Computed values

Calculations on Mg₂Ni₃Sn₂ in R3m, #160 with r²SCAN yield a nickel 3d density of states at the Fermi energy per eV per nickel atom of 0.62, a tin 5s density of states at the Fermi energy per eV per tin atom of 0.069 and a tin 5p density of states at the Fermi energy per eV per tin atom of 0.50.
Calculations on Ta₂Ni₉Ag in P4/mmm, #123 with r²SCAN yield a tantalum 5d density of states at the Fermi energy per eV per tantalum atom of 0.17, a nickel 3d density of states at the Fermi energy per eV per nickel atom of 0.22 and a silver 4d density of states at the Fermi energy per eV per silver atom of 0.13.